Calculated properties

We ran DFT (r2SCAN) on cubic potassium niobium oxide (KNbO3) (space group Pm-3m, cubic) (+3% [001] uniaxial strain, lateral dimensions fixed) and found that its median optical transition energy E_med is 5.246 eV, its strain energy per atom is 13.15 meV/atom and its σ (uniaxial, tension positive) is 10.88 GPa.
When monoclinic Sr2Ni2SnSi3 (space group Cm, monoclinic) (-1.5% [100] uniaxial strain) is calculated with DFT (PBEsol), the density of states within about 0.4 eV of the Fermi energy is 0.445 states/eV per atom, the strain energy per atom is 1.347 meV/atom and the σ (uniaxial, tension positive) is -1.524 GPa.